Calculated properties

formula, symmetry, system, functional, remark, change of the net moment by a vacancy [μB]
NdNiO2, P4/mmm, neutral O vacancy, DFT (r2SCAN), 4f moments left out, 0.00
PrMn2Ge2 (praseodymium manganese germanide), I4/mmm, neutral Mn vacancy, DFT (r2SCAN), 4f moments left out, 4.09
Zn2GeS4, I-4, neutral S vacancy, DFT (r2SCAN), -, 0.00
NiGeO2, P2_1, neutral O vacancy, r2SCAN+U, -, 0.00
Fe-Ni compound Fe3Ni4, I4/mmm, neutral Ni vacancy, DFT (r2SCAN), -, 0.04
Ti2Nb2SiC3, P6_3/mmc, neutral Si vacancy, DFT (r2SCAN), -, 0.00
Ta-Mn-Al compound Ta6MnAl6, R-3m, neutral Ta vacancy, DFT (r2SCAN), -, 0.12
MgIn2N2 (magnesium indium nitride), P6_3/mmc, neutral N vacancy, DFT (r2SCAN), -, 0.00